{"formula": "YAl3Ge3", "sg": "P63mc", "xc": "r2SCAN", "E_f [eV atom⁻¹]": -0.4}